| Formula | Case | Theory | Remark | Result |
|---|---|---|---|---|
| Sc in place of one Ru atom in the top plane of the Al/Ru-terminated RuAl(110) surface | - | r²SCAN+rVV10 on rescaled rev-vdW-DF2 geometries | the same calculation in rev-vdW-DF2 missed its lab check on pure metals; the slab may have a lower magnetic state | Sc_Ru defect formation energy with chemical potentials from solid Sc and solid Ru -1.20 eV; energy change on moving the impurity to this site from an equivalent site 4.2 Å below the surface -1.57 eV |
| Pd substituting for one Mo atom at a depth of 1.7 Å in Si-terminated hexagonal MoSi2(10-11) | - | rev-vdW-DF2 | this method missed its lab check on pure metals | Pd_Mo defect formation energy with chemical potentials from solid Pd and solid Mo 0.59 eV; energy change on moving the impurity to this site from an equivalent site 4.6 Å below the surface -0.75 eV |
| single substitutional Nb impurity in the surface plane of W(100) | - | rev-vdW-DF2 | this method missed its lab check on pure metals | Nb_W defect formation energy with chemical potentials from solid Nb and solid W -0.88 eV; energy change on moving the impurity to this site from an equivalent site 4.6 Å below the surface -0.70 eV |
| substitutional B on the Ta site in amorphous Ta40W35Si25 | mean of the per-site values | DFT (r2SCAN) | not checked against measurements; a learned potential made the glass; only 2 sites gave a value | substitutional formation energy referenced to bulk B and bulk Ta 1.89 eV |
| substitutional Ta on the Mo site in amorphous Mo2C | mean of the per-site values | RPBE on r²SCAN geometries | not checked against measurements; a learned potential made the glass | substitutional formation energy referenced to bulk Ta and bulk Mo -0.41 eV |
| Pd substituting for one Co atom at a depth of 4.3 Å in Co/Si-terminated CoSi(100) | - | rev-vdW-DF2 | this method missed its lab check on pure metals; the clean slab may be magnetic | substitution energy of Pd for Co relative to solid Pd and ferromagnetic bulk Co 0.72 eV |
| Zr in place of one Si atom 3.2 Å below the Si-terminated Mo3Si(110) surface | - | r²SCAN+rVV10 on rescaled rev-vdW-DF2 geometries | the same calculation in rev-vdW-DF2 missed its lab check on pure metals | Zr_Si defect formation energy with chemical potentials from solid Zr and solid Si 2.41 eV |
| Ag in place of one Si atom 5.1 Å below the Si-terminated C49-TiSi2(021) surface | axes a < c < b | r²SCAN+rVV10 on rescaled rev-vdW-DF2 geometries | the same calculation in rev-vdW-DF2 missed its lab check on pure metals; the real surface would probably be partly covered by its own adatoms | Ag_Si defect formation energy with chemical potentials from solid Ag and solid Si 1.41 eV |
| Mo in place of one Si atom 3.3 Å below the Ni/Si-terminated NiSi(010) surface | axes b < a < c | rev-vdW-DF2 | this method missed its lab check on pure metals | Mo_Si defect formation energy with chemical potentials from solid Mo and solid Si 2.13 eV; energy change on moving the impurity to this site from an equivalent site 5.0 Å below the surface -0.80 eV |
| H in place of one Al atom 5.4 Å below the Al-terminated Al3Ti(110) surface | H sits at the side of the vacancy, whose formation is included | BEEF-vdW on rescaled rev-vdW-DF2 geometries | the same calculation in rev-vdW-DF2 missed its lab check on pure metals | H-for-Al substitution energy vs. ½ H2(g) and bulk Al 2.37 eV |
| substitutional Mg on the Ta site in amorphous Ta75Si25 | mean of the per-site values | PBEsol on r²SCAN geometries | not checked against measurements; a learned potential made the glass | substitutional formation energy referenced to bulk Mg and bulk Ta 1.09 eV |
| B on Mo's site in amorphous Mo2C | mean over sites | DFT (r2SCAN) | not checked against measurements; a learned potential made the glass | substitutional formation energy referenced to bulk B and bulk Mo 0.86 eV |
| Sc in place of one Si atom 1.9 Å below the Si-terminated NbSi2(10-12) surface | - | RPBE on rescaled rev-vdW-DF2 geometries | the same calculation in rev-vdW-DF2 missed its lab check on pure metals | Sc_Si defect formation energy with chemical potentials from solid Sc and solid Si 1.61 eV; energy change on moving the impurity to this site from an equivalent site 4.1 Å below the surface 0.25 eV |
| substitutional Mg on the Ru site in amorphous Ru72B28 | mean of the per-site values | DFT (r2SCAN) | not checked against measurements; a learned potential made the glass | substitutional formation energy referenced to bulk Mg and bulk Ru -0.14 eV |
| single substitutional Sc impurity in the surface plane of Nb(110) | - | rev-vdW-DF2 | this method missed its lab check on pure metals | Sc_Nb defect formation energy with chemical potentials from solid Sc and solid Nb -0.35 eV; energy change on moving the impurity to this site from an equivalent site 4.6 Å below the surface -0.95 eV |
| substitutional Zn on one Si site 5.6 Å below the Si-terminated ZrSi2(021) surface | axes labelled so that c < a < b | RPBE on rescaled rev-vdW-DF2 geometries | the same calculation in rev-vdW-DF2 missed its lab check on pure metals | Zn_Si defect formation energy with chemical potentials from solid Zn and solid Si 0.73 eV |
| TiN(100) with one Ti at 0.2 Å depth replaced by In | off-site relaxation of In | r²SCAN+rVV10 on rescaled rev-vdW-DF2 geometries | the same calculation in rev-vdW-DF2 missed its lab check on pure metals; run without spin, though it may be magnetic | substitutional impurity formation energy (μ_In set by gaseous InH3 minus 3/2 H2, μ_Ti by bulk solid Ti) 1.22 eV; energy change on moving the impurity to this site from an equivalent site 4.2 Å below the surface -2.79 eV |
| one nickel atom incorporated on the silicon sublattice of CoSi2 at 3.8 Å below the Co/Si-terminated (110) face | - | rev-vdW-DF2 | this method missed its lab check on pure metals | energy of substituting an atom from ferromagnetic solid nickel for silicon, with the removed atom going to solid silicon 0.95 eV |
| Rh in place of one Ir atom 3.8 Å below the Ir(100) surface | - | BEEF-vdW on rescaled rev-vdW-DF2 geometries | the same calculation in rev-vdW-DF2 missed its lab check on pure metals; the real surface reconstructs, unlike this one | Rh_Ir defect formation energy with chemical potentials from solid Rh and solid Ir -0.08 eV |
| substitutional Zr on the Ni site 4.4 Å below the Ni-terminated δ-Ni2Si(100) surface | shortest axis b, longest axis c | rev-vdW-DF2 | this method missed its lab check on pure metals; the clean slab may be magnetic | substitution energy of Zr for Ni relative to solid Zr and ferromagnetic bulk Ni 0.57 eV |
| As in place of one Ti atom 1.1 Å below the Si/Ti-terminated Ti5Si3(0001) surface | As relaxes off the site | BEEF-vdW on rescaled rev-vdW-DF2 geometries | the same calculation in rev-vdW-DF2 missed its lab check on pure metals | substitutional impurity formation energy (μ_As set by gaseous AsH3 minus 3/2 H2, μ_Ti by bulk solid Ti) 0.92 eV; energy change on moving the impurity to this site from an equivalent site 3.8 Å below the surface -0.76 eV |
| substitutional Bi on the W site in amorphous W64B20N16 | mean of the per-site values | PBEsol on r²SCAN geometries | not checked against measurements; a learned potential made the glass | substitutional formation energy referenced to bulk Bi and bulk W 4.07 eV |
| substitutional Zn on the W site in amorphous W50Si20N30 | mean of the per-site values | PBEsol on r²SCAN geometries | not checked against measurements; a learned potential made the glass; the glass settled further at some sites | substitutional formation energy referenced to bulk Zn and bulk W 1.15 eV |
| substitutional Ag on the Ta site in amorphous Ta39Al14N47 | mean of the per-site values | DFT (r2SCAN) | not checked against measurements; a learned potential made the glass | substitutional formation energy referenced to bulk Ag and bulk Ta 2.67 eV |
| Zr_Pt in PtSi(011) (Si-terminated, site depth 1.0 Å) | shortest axis b, longest axis c | rev-vdW-DF2 | this method missed its lab check on pure metals | Zr_Pt defect formation energy with chemical potentials from solid Zr and solid Pt 0.40 eV; energy change on moving the impurity to this site from an equivalent site 4.0 Å below the surface -0.15 eV |
| B on Ni's site in amorphous Ni50Zr50 | mean over sites | PBEsol on r²SCAN geometries | not checked against measurements; a learned potential made the glass; only 2 sites gave a value | substitutional formation energy referenced to bulk B and bulk Ni 0.12 eV |
| Zr in place of one Ti atom 3.1 Å below the Si/Ti-terminated TiSi(210) surface | axes b < c < a | r²SCAN+rVV10 on rescaled rev-vdW-DF2 geometries | the same calculation in rev-vdW-DF2 missed its lab check on pure metals | Zr_Ti defect formation energy with chemical potentials from solid Zr and solid Ti -0.13 eV; energy change on moving the impurity to this site from an equivalent site 5.1 Å below the surface -0.10 eV |
| substitutional Y on the Mo site in amorphous MoN | mean of the per-site values | DFT (r2SCAN) | not checked against measurements; a learned potential made the glass; the glass settled further at some sites | substitutional formation energy referenced to bulk Y and bulk Mo -1.17 eV |
| substitutional Nb on the Ta site in amorphous Ta75Si25 | mean of the per-site values | PBEsol on r²SCAN geometries | not checked against measurements; a learned potential made the glass | substitutional formation energy referenced to bulk Nb and bulk Ta -0.02 eV |
| ferromagnetic Ni(111) slab with one Zr-for-Ni substitution 2.0 Å below the surface | - | r²SCAN+rVV10 on rescaled rev-vdW-DF2 geometries | the same calculation in rev-vdW-DF2 missed its lab check on pure metals | substitution energy of Zr for Ni relative to solid Zr and ferromagnetic bulk Ni -0.66 eV; energy change on moving the impurity to this site from an equivalent site 4.0 Å below the surface -0.26 eV |
| substitutional Y on the Ru site in amorphous Ru50Ti50 | mean of the per-site values | PBEsol on r²SCAN geometries | not checked against measurements; a learned potential made the glass | substitutional formation energy referenced to bulk Y and bulk Ru 1.49 eV |
| Zn in place of one Ta atom 0.9 Å below the N-terminated ε-TaN(10-11) surface | - | RPBE on rescaled rev-vdW-DF2 geometries | the same calculation in rev-vdW-DF2 missed its lab check on pure metals | Zn_Ta defect formation energy with chemical potentials from solid Zn and solid Ta 1.96 eV; energy change on moving the impurity to this site from an equivalent site 3.3 Å below the surface -1.37 eV |